Computed values

We ran r²SCAN on Zr2VGe6 in C222 and found that its bulk modulus is 126 GPa. We ran PBEsol on SrSe2 in C2/c and found that its bulk modulus is 41 GPa. We ran PET-OMat-S+D3(BJ) (machine-learned potential) on monoclinic ordered Ba2AuSb0.5P0.5 in P2/m, monoclinic and found that its bulk modulus is 24 GPa. When Li2MgSiS2Te2 in C2 is calculated with PBEsol, the bulk modulus is 37 GPa. When tetragonal In3P2As in I-4m2, tetragonal is calculated with MACE-MPA-0 (machine-learned potential), the bulk modulus is 64 GPa. When monoclinic Sr2Cd2As3 (strontium cadmium arsenide) in C2/m, monoclinic is calculated with SevenNet-l3i5 (machine-learned potential), the bulk modulus is 42 GPa. When trigonal PtAuSb2 (platinum gold antimonide) in P-3m1, trigonal is calculated with PET-OMat-S (machine-learned potential), the bulk modulus is 90 GPa. We ran PET-OMat-S (machine-learned potential) on Y2MoCo2 in Immm and found that its bulk modulus is 103 GPa. When B19 VPt in Pmma is calculated with r²SCAN, the bulk modulus is 261 GPa. We ran SevenNet-l3i5 (machine-learned potential) on rhombohedral Al7As3P4 in R3m, rhombohedral and found that its bulk modulus is 77 GPa. When monoclinic V-Cr compound V10Cr in C2/m, monoclinic is calculated with MACE-MPA-0 (machine-learned potential), the bulk modulus is 200 GPa. When orthorhombic TaWMo4CuIr in Pmm2, orthorhombic is calculated with MACE-MPA-0 (machine-learned potential), the bulk modulus is 270 GPa. We ran r²SCAN on hexagonal V-Ni compound VNi7 in P-6m2, hexagonal and found that its bulk modulus is 235 GPa. When cubic Ir-Co compound Ir7Co in Fm-3m, cubic is calculated with HSE06, the bulk modulus is 351 GPa. We ran r²SCAN on Sc4Bi2PSe in P4/mmm and found that its bulk modulus is 76 GPa. When Y2Pt2O5 in P42/m is calculated with PET-OMat-S (machine-learned potential), the bulk modulus is 142 GPa. We ran SevenNet-l3i5 (machine-learned potential) on orthorhombic ThSeF2 in Pmmn, orthorhombic and found that its bulk modulus is 110 GPa. When monoclinic KAuTeSe2 in C2/c, monoclinic is calculated with PBEsol, the bulk modulus is 21 GPa. We ran r²SCAN on hexagonal InSb (indium antimonide) in P63/mmc, hexagonal and found that its bulk modulus is 53 GPa. When InSb (zincblende, F-43m) is measured, the bulk modulus is 47.4 GPa. When TaAg in P4/mmm is calculated with HSE12s, the bulk modulus is 161 GPa. When cubic Fe-Co-Pb compound FeCo2Pb in Fm-3m, cubic is calculated with PBEsol, the bulk modulus is 162 GPa. We ran PET-OMat-S (machine-learned potential) on Y3PdCd2 in P4/mmm and found that its bulk modulus is 65 GPa. We ran MACE-MPA-0 (machine-learned potential) on rhombohedral ordered PbS0.2Se0.4Te0.4 in R3m, rhombohedral and found that its bulk modulus is 42 GPa. We ran EAM (force field) on PdNi7 in P-6m2 and found that its bulk modulus is 159 GPa.